According to WC, BeTlCl3 (space group C2/m) has a calculated VBM–CBM gap of 4.04 eV.